CCSD(T)//ωB97X-D3(BJ) run on the gas-phase dissociation Ta(O)H2 → Ta(O)H + H (remark: not checked against measurements; some of this molecule's thresholds have a large triples correction; a ground state's spin is unsure) finished: bond dissociation energy D_0 = 3.30 eV
r²SCAN ΔSCF on r²SCAN+rVV10 geometries run on silicon (100) surface in the 2×1 reconstruction with one hydrogen atom bonded to each dimer atom, N atom (in C9H17HfN2; bonded to 2 C and Hf; one of 2 alike) of the adsorbed product of the step Si-H* + HfCp(NMe2)3 → Si-Hf(C5H5)(NMe2)2* + HNMe2, coverage 0.85 per nm² (remark: not checked against measurements; the product may have lower forms) finished: XPS N 1s chemical shift referenced to N bonded to 2 C and one Hf in gaseous tris(dimethylamido)cyclopentadienylhafnium = -0.23 eV, initial-state component of the N 1s chemical shift with respect to N with one Hf and 2 C neighbours in cyclopentadienyl tris(dimethylamino)hafnium vapour = 1.09 eV, N 1s XPS shift, final-state part (ref. N bonded to 2 C and 1 Hf in HfCp(NMe2)3 gas) = -1.32 eV
RPBE//rev-vdW-DF2 run on NH adsorbate layer on the Al-terminated (110) surface of γ-TiAl, 1.37 nm² cell (remark: not checked against measurements; the surface itself rearranges) finished: mean energy of formation per adsorbate from NH₃(g) and H₂(g) at 13.1 per nm² = -0.32 eV, mean energy of formation per adsorbate from NH₃(g) and H₂(g) at 17.5 per nm² = -0.17 eV
r²SCAN-D4//ωB97X-D3(BJ) run on the gas-phase dissociative ionization e⁻ + Mo(CO)5(CNMe) → Mo(CO)4(CNMe)⁺ + CO + 2 e⁻, CNMe: methyl isocyanide (remark: not checked against measurements) finished: 0 K thermochemical limit for the reaction = 9.35 eV
PBE0-D3(BJ)//ωB97X-D3(BJ) run on gas-phase negative ion formation via e⁻ + C₂HCl₃ → CHClCCl + Cl⁻, parent molecule: trichloroethylene (remark: not checked against measurements) finished: 0 K thermochemical limit for the reaction = 0.26 eV
PBE0-D3(BJ) on r²SCAN+rVV10 geometries run on HfSiO₄ with an amorphous structure, one triplet O2 molecule, at one cell's lowest site, centred 2.92 Å from the nearest atom of the undisturbed glass, closest contact O to O 2.89 Å (remark: not checked against measurements; a learned potential made the glass; the search can miss sites where the gas takes an electron or reacts) finished: dissolution energy (referenced to the free gas, negative if favorable) = -0.22 eV
r²SCAN+rVV10 run on (001)-oriented SrRuO₃/P4mm-PbTiO₃/SrRuO₃ heterostructure with SrO-terminated electrodes under short-circuit boundary conditions, 17 cation planes thick, ending in TiO2, cubic perovskite SrRuO3 strained to fit the film, abrupt single-domain model, with Sn in place of all the outermost cations at its top interface, polarized toward the top interface, planes counted from the interface that the polarization points away from (remark: not checked against measurements) finished: polar cation–anion off-centring along the film normal in cation layer 1 = 0.15 Å, polar cation–anion off-centring along the film normal in cation layer 2 = 0.15 Å, polar cation–anion off-centring along the film normal in cation layer 3 = 0.13 Å, polar cation–anion off-centring along the film normal in cation layer 4 = 0.15 Å, polar cation–anion off-centring along the film normal in cation layer 5 = 0.13 Å, polar cation–anion off-centring along the film normal in cation layer 6 = 0.15 Å
optB88-vdW//rev-vdW-DF2 run on CH₃NHCH on Si-terminated CoSi₂(111) (remark: the same calculation in rev-vdW-DF2 missed its lab check) finished: E_f [CH₄(g)/NH₃(g)/H₂(g) reference] = 1.87 eV